Cd4SeS2Te (space group Cm) / PET-OMat-S (machine-learned potential) / Debye temperature Θ_D from the average sound velocity 184.3 K
Nb2Zr2CN3 (space group Cmmm) / PBEsol / Debye temperature Θ_D from the average sound velocity 685.5 K
Ag8BC3 (space group Pm-3m) / PET-OMAD-S (machine-learned potential) / Debye temperature Θ_D from the average sound velocity 277.8 K
Sc4As3Se (space group Cmmm) / HSE06 / Debye temperature Θ_D from the average sound velocity 435.7 K